compound & system & method & remark & isotropic static electronic polarizability [Å^3] \\
\hline
gaseous SnCl(NH2) & name: amidochlorotin & ωB97M-V without VV10//ωB97X-D3(BJ) & not checked against measurements & 9.87 \\
gaseous GeMe2(iPr) & name: isopropyldimethylgermanium & ωB97M-V without VV10//ωB97X-D3(BJ) & not checked against measurements & 14.9 \\
gaseous InMeBr2 & name: dibromo(methyl)indium & ωB97M-V without VV10//ωB97X-D3(BJ) & not checked against measurements & 14.0 \\
gaseous Ir(SiH3)(CO)4 & name: tetracarbonyl(silyl)iridium & ωB97M-V without VV10//ωB97X-D3(BJ) & not checked against measurements & 18.6 \\
gaseous ZrCl4(NHMe2) & name: tetrachloro(dimethylamine)zirconium & ωB97M-V without VV10//ωB97X-D3(BJ) & not checked against measurements & 19.6 \\
gaseous Ru(C2H4)(CO) & name: carbonyl(ethylene)ruthenium & ωB97M-V without VV10//ωB97X-D3(BJ) & not checked against measurements; a ground state's spin is unsure & 11.2 \\
gaseous SnO(OH) & name: hydroxooxotin & ωB97M-V without VV10//ωB97X-D3(BJ) & not checked against measurements & 7.22 \\
gaseous MoCl2(OMe) & name: dichloro(methoxo)molybdenum & ωB97M-V without VV10//ωB97X-D3(BJ) & not checked against measurements & 12.9 \\
gaseous MnOBr & name: bromooxomanganese & ωB97M-V without VV10//ωB97X-D3(BJ) & not checked against measurements; spin-contaminated & 8.02 \\
gaseous Re(OMe) & name: methoxorhenium & ωB97M-V without VV10//ωB97X-D3(BJ) & not checked against measurements & 11.7 \\
gaseous Si(tBu)Cl3 & name: (tert-butyl)trichlorosilane & ωB97M-V without VV10//ωB97X-D3(BJ) & not checked against measurements & 16.8 \\
gaseous FeBr(CO) & name: bromo(carbonyl)iron & ωB97M-V without VV10//ωB97X-D3(BJ) & not checked against measurements & 11.0 \\
gaseous LaBr2(NH2) & name: amidodibromolanthanum & ωB97M-V without VV10//ωB97X-D3(BJ) & not checked against measurements & 15.0 \\
gaseous Sb(vinyl) & name: vinylantimony & ωB97M-V without VV10//ωB97X-D3(BJ) & not checked against measurements & 10.6 \\
gaseous GaCl(OEt) & name: chloro(ethoxo)gallium & ωB97M-V without VV10//ωB97X-D3(BJ) & not checked against measurements & 11.6 \\
gaseous IrCl4 & name: iridium tetrachloride & ωB97M-V without VV10//ωB97X-D3(BJ) & not checked against measurements & 16.8 \\